First-principles data

formula, space group, case, theory, remark, formation energy from the elements [eV/atom]
Pb5Se3Te2, "C2/m, no. 12", -, rSCAN, doubtful: it includes the strain energy of another functional's geometry, -0.6
GeSb2Se2Te2, "R3m, no. 160", "freestanding sheet, 1 monolayer", r²SCAN+rVV10, doubtful: it includes the strain energy of another functional's geometry, 0.0